Q: What does DFT (PBEsol) give for W5TaTi2 (C2/m) (+4.5% (001) biaxial strain)?
A: The density of states within about 0.2 eV of the Fermi level is 0.818 states/eV per atom, the energy relative to the unstrained cell is 59.33 meV/atom and the mean in-plane stress, positive in tension is 13.83 GPa.

Q: What does r2SCAN+SOC give for AgMo3 (P2/m)?
A: The density of states within about 0.2 eV of the Fermi level is 0.729 states/eV per atom and the mean Fermi velocity is 3.941 10⁵ m/s.

Q: What does HSE06 hybrid DFT give for ZrCo2P2 (P-3m1) (+2% uniaxial strain along [11-20])?
A: The density of states within about 0.2 eV of the Fermi level is 0.434 states/eV per atom, the energy relative to the unstrained cell is 3.677 meV/atom and the uniaxial stress, positive in tension is 4.500 GPa.

Task: estimate the r2SCAN+SOC result for Ca3AuN (Pm-3m) (-1.2% uniaxial strain along [001]).
Answer: density of states within about 0.2 eV of the Fermi level 0.400 states/eV per atom, energy relative to the unstrained cell 1.108 meV/atom and uniaxial stress, positive in tension -1.351 GPa

Q: What does WC give for Cu7Te (Fm-3m)?
A: The density of states within about 0.2 eV of the Fermi level is 0.394 states/eV per atom.

Task: estimate the mBEEF result for SnSe (P3m1) (lattice fixed to that of GeSe).
Answer: density of states within about 0.2 eV of the Fermi level 0.114 states/eV per atom

Task: estimate the HSEsol result for Al5Mo3 (Fmm2).
Answer: density of states within about 0.2 eV of the Fermi level 0.508 states/eV per atom

Q: What does MS-PBEl give for Ru4CuAl5 (P-6m2)?
A: The density of states within about 0.2 eV of the Fermi level is 0.434 states/eV per atom.

Task: estimate the WC result for SnMg3S4 (P4/mmm).
Answer: density of states within about 0.2 eV of the Fermi level 0.023 states/eV per atom

Q: What does rev-vdW-DF2 give for LuLaS2 (P4/mmm)?
A: The density of states within about 0.2 eV of the Fermi level is 0.537 states/eV per atom and the mean Fermi velocity is 6.751 10⁵ m/s.

Task: estimate the HSE12s result for Al2CuPt2 (P3m1) (lattice fixed to that of Ni2CuAl2).
Answer: density of states within about 0.2 eV of the Fermi level 0.336 states/eV per atom

Task: estimate the r2SCAN+D3(BJ) result for MgBa3N (Pm-3m).
Answer: density of states within about 0.2 eV of the Fermi level 0.992 states/eV per atom

Q: What does DFT (PBEsol) give for MgCdRh2N2 (P4/mmm)?
A: The density of states within about 0.2 eV of the Fermi level is 0.491 states/eV per atom, the shear modulus (Hill average) is 53.05 GPa, the Young's modulus (Hill average) is 142.3 GPa, the elastic constant C11 is 173.1 GPa, the elastic constant C12 is 73.24 GPa and the elastic constant C13 is 109.5 GPa.

Task: estimate the r2SCAN+SOC result for In2RhLa (Cmcm).
Answer: density of states within about 0.2 eV of the Fermi level 0.414 states/eV per atom

Q: What does DFT-LDA give for In2WZr3C2 (P3m1)?
A: The density of states within about 0.2 eV of the Fermi level is 0.358 states/eV per atom.

Task: estimate the r2SCAN+rVV10 result for RhPtMo6 (Pm-3) (remark: doubtful).
Answer: density of states within about 0.2 eV of the Fermi level 1.034 states/eV per atom